Computed values

Within hybrid DFT (HSE06), a Si dangling bond with mixed back-bonding (two O, one Si) near SiO2-covered Si(110) (1.4 Å into the amorphous SiO2 from interface 1, total charge 0, reaction: Si• + HF → Si-F + H) (remark: one path at one site in one model; the released atom ends up bonded, not free; more than one step, with one saddle converged; not checked against measurements) is found to have a forward reaction barrier of 0.21 eV and an activation energy for the reverse reaction, Ea,r of 1.32 eV.

Within HISS, a C dangling bond back-bonded to three Si atoms near the SiO2/4H-SiC(11-20) interface (0.8 Å into the 4H-SiC from interface 2, total charge 0, reaction: C• + H2 → C-H + H) (remark: one path at one site in one model; the same calculation in HSE06 missed its lab check) is found to have a forward reaction barrier of 0.99 eV, an activation energy for the reverse reaction, Ea,r of 0.81 eV and an energy of reaction (final minus initial state) of 0.18 eV.